- β-phase Si3N4(10-10) with 4.5 nm⁻² NH2 and 4.5 nm⁻² NH, with 0.8 nm⁻² NH2 exchanged for Cl, 1.32 nm² cell: r²SCAN+rVV10 number of broken back bonds per cell 0
- clean Ru(10-10) surface after uptake of 6.5 Cl atoms/nm², 0.92 nm² cell: r²SCAN+rVV10 (remark: r2SCAN+rVV10's magnetism here may be an artefact) number of broken back bonds per cell 0
- initially clean GaN(10-10) after adsorption of 6.1 Cl atoms per nm², 0.99 nm² cell: r²SCAN+rVV10 (remark: a rebuilt layer, which a real surface needn't reach) number of broken back bonds per cell 6